First-principles data

compound & symmetry & functional & volume [Å³ per atom] \\
\hline
barium bismuth zirconium oxide BaBi2ZrO6 & R-3 & r2SCAN & 17.6 \\
beryllium bismuth oxide BeBiO3 & R3 & MACE-MPA-0+D3(BJ) (machine-learned potential) & 11.9 \\
CTe & P2_13 & rev-vdW-DF2 & 19.4 \\
AgIr2Sn2 & P-3m1 & r2SCAN & 19.0 \\
potassium indium copper phosphide KIn2Cu3P2 & R-3m & PBEsol & 19.3 \\
Ba2SrAu & Amm2 & HSE06 & 49.3 \\
CaSnI4 & C2/m & rVV10 & 40.8 \\
Au2CdGeSe2Te2 & Fmm2 & HSE12s & 28.8 \\